First-principles data

[r²SCAN+rVV10 with HSE06 band edges] HfTe2–Bi2Te3 monolayer interface (remark: this method failed a lab check: a barrier's change between two contacts, against spectra): electron barrier height = -0.382 eV, hole barrier height = 0.82 eV
[r²SCAN with hybrid band edges] 4H-SiC–Ti0.7Y0.3O1.85 interface (remark: a learned potential made the glass; this method failed a lab check: barrier for electrons): conduction-band offset ΔE_c (Ti0.7Y0.3O1.85 minus 4H-SiC) = -0.333 eV
[DFT (r2SCAN)] tantalum arsenide (I4_1md, tetragonal), As–Ta antisite pair, charge: 0: total energy change on exchanging the positions of two nearby atoms = 6.01 eV
[r²SCAN+rVV10] Mo2C (010)/BaSi2O5 (100) junction: minimum atom–atom distance between film and substrate = 2.21 Å, interface dipole potential step ΔV = 3.77 eV
[DFT (r2SCAN)] Y3Mg3RhIrCu (P-6, hexagonal), 193Ir Mössbauer effect: Ir quadrupole splitting = 2.68 mm/s, electric field gradient (EFG) V_zz at iridium nuclei = 17.4 ×10²¹ V/m², quadrupole asymmetry parameter for iridium = 0.00
[r²SCAN+rVV10] Ba3PS (P21/m): heat of formation = -1.55 eV per atom
[DFT (r2SCAN)] SrPt2ZnIn (I-4m2, tetragonal): electric field gradient (EFG) V_zz at platinum nuclei = -19.0 ×10²¹ V/m², quadrupole asymmetry parameter for platinum = 0.25
[DFT (r2SCAN)] ScPtGa2 (Cmcm, orthorhombic): electric field gradient (EFG) V_zz at platinum nuclei = 13.0 ×10²¹ V/m², quadrupole asymmetry parameter for platinum = 0.08
[r²SCAN+rVV10] P42/mnm TaO2(100) on I-42m Cu2CdGeSe4(103): interface dipole potential step ΔV = -0.18 eV
[r²SCAN+U] Na3NiF6 (P21/c): μ_Ni = 0.90 μ_B
[r²SCAN with HSE06 band edges] scheelite hafnium germanate, Ge_Hf center, growth conditions most conducive to defect formation (remark: further charges may be stable): ΔE_f(q = +4) with the Fermi energy at the VBM = -0.95 eV, ΔE_f(q = +3) with the Fermi energy at the VBM = -0.10 eV, ΔE_f(q = +2) with the Fermi energy at the VBM = 0.82 eV, ΔE_f(q = +1) with the Fermi energy at the VBM = 1.64 eV, ΔE_f(q = 0) with the Fermi energy at the VBM = 2.52 eV, ΔE_f(q = -1) with the Fermi energy at the VBM = 6.48 eV
[DFT (r2SCAN)] RaFeAsO (P4/nmm): ΔE_hull = 283 meV atom⁻¹, cohesion energy = 4.10 eV per atom, DOS at the Fermi level = 0.68 per eV per atom, Sommerfeld constant without mass enhancement = 6.40 mJ/(mol K²), density = 6.50 g cm⁻³, E_form (SOC) = -1.147 eV per atom
[DFT (r2SCAN)] BaAuGe2 (Cmcm, orthorhombic): electric field gradient (EFG) V_zz at gold nuclei = 42.8 ×10²¹ V/m², quadrupole asymmetry parameter for gold = 0.54
[DFT (r2SCAN)] Ca2AuZn2P3 (P63/mmc): magnitude of the Au quadrupole coupling constant = 787 MHz, Au NQR frequency ν_NQR (highest line) = 394 MHz
[r²SCAN+rVV10] RbUS2 (R-3m, rhombohedral): electric field gradient (EFG) V_zz at rubidium nuclei = -5.98 ×10²¹ V/m², quadrupole asymmetry parameter for rubidium = 0.00, magnitude of the Rb quadrupole coupling constant = 19.3 MHz, Rb NQR frequency ν_NQR (highest line) = 9.66 MHz, electric field gradient (EFG) V_zz at sulfur nuclei = 0.15 ×10²¹ V/m², quadrupole asymmetry parameter for sulfur = 0.00
[r²SCAN with HSE06 band edges] aragonite (calcium carbonate), S_O center, 4c site (0.1, 0.25, 0.58), most favorable growth conditions for this defect (remark: further charges may be stable): ΔE_f(q = +1) with the Fermi energy at the VBM = 0.23 eV
[r²SCAN+rVV10] K (110) in contact with γ-LiAlO2-structured LiAlO2 (100) (remark: this method failed a lab check: a work of adhesion's change between two substrates): ideal work of separation = 0.30 J m⁻², work of adhesion W_ad (at most 2γ_metal) = 0.30 J m⁻², wetting angle θ = 10 deg
[HSE06+SOC] In0.3125Al0.6875As0.3125P0.6875–Al0.5Ga0.5As0.9375P0.0625 heterointerface (substrate: GaAs(001)): CBM of Al0.5Ga0.5As0.9375P0.0625 relative to In0.3125Al0.6875As0.3125P0.6875 = 0.234 eV
[r²SCAN+SOC] Cr2CoNi9 (P4/mmm, tetragonal): m_orb(Cr) for M ∥ c = 0.010 μ_B, orbital moment of Cr for a-axis magnetisation = 0.011 μ_B
[r²SCAN+SOC] Zr4V4Ni3Ru (Amm2): m_orb(Ru) for M ∥ c = 0.005 μ_B
[r²SCAN+U] iron cobaltite (P4_122, tetragonal): mean Bader basin volume V_Bader of Co = 9.1 Å^3, mean Bader basin volume V_Bader of Fe = 7.5 Å^3, mean Bader basin volume V_Bader of O = 11.2 Å^3
[r²SCAN+SOC] BaSn2O3 (C2/c): 600 K intrinsic carrier concentration = 3.4e+14 cm^-3
[r²SCAN+rVV10] Ag2HgCl6 (P2_1/c, monoclinic): electric field gradient (EFG) V_zz at silver nuclei = -6.93 ×10²¹ V/m², quadrupole asymmetry parameter for silver = 0.12, electric field gradient (EFG) V_zz at mercury nuclei = 31.5 ×10²¹ V/m², quadrupole asymmetry parameter for mercury = 0.22, magnitude of the Hg quadrupole coupling constant = 295 MHz, Hg NQR frequency ν_NQR (highest line) = 149 MHz
[r²SCAN+SOC] Mn2CoZnN (P4/mmm, tetragonal): magnetocrystalline anisotropy K = -0.070 MJ/m³, magnetocrystalline anisotropy energy = -0.0085 meV per magnetic atom
[DFT (r2SCAN)] La4IrSn (P2_1/m, monoclinic), 119Sn Mössbauer effect: Sn quadrupole splitting = 0.68 mm/s, electric field gradient (EFG) V_zz at tin nuclei = -7.54 ×10²¹ V/m², quadrupole asymmetry parameter for tin = 0.72
[r²SCAN+rVV10 with HSE06 band edges] 1T-HfS2 (P-3m1), Nb on Hf's site, in the growth that favours it most: ΔE_f(q = +1) with the Fermi energy at the VBM = -0.43 eV, ΔE_f(q = 0) with the Fermi energy at the VBM = 0.65 eV
[DFT (r2SCAN)] amorphous Ti0.8Ca0.2O1.8 on Si (remark: a learned potential made the glass; this method failed its lab check): insulator mass density ρ = 3.295 g cm⁻³, optical dielectric constant of the insulator = 4.265
[DFT (r2SCAN)] AuScSnS3 (Pnma, orthorhombic), 197Au Mössbauer effect: Au quadrupole splitting = -4.94 mm/s, electric field gradient (EFG) V_zz at gold nuclei = -46.6 ×10²¹ V/m², quadrupole asymmetry parameter for gold = 0.00
[DFT (r2SCAN)] double perovskite Ba2HoRuO6, neutral V_Ru center, at the Ru-rich extreme (remark: ends as Ho on Ru's site beside a vacancy of Ho): formation enthalpy = 9.18 eV
[HSE06+SOC] In0.1875Al0.8125N–Al0.5625Ga0.4375N heterointerface (substrate: GaN(0001)) (remark: this method failed a lab check: barrier for holes): VBM of In0.1875Al0.8125N relative to Al0.5625Ga0.4375N = -0.069 eV
[r²SCAN+U shifted to the HSE06 gap] CaLaTi2O6 (P2, monoclinic): direct contribution to the absorption coefficient at 589 nm = 9.0 per μm
[DFT (r2SCAN)] full-Heusler Co2MnSi, dilute C_Si center (remark: with a chemical potential of -1.51 eV for the replaced atom): heat of solution with respect to the pure elemental solute = 3.42 eV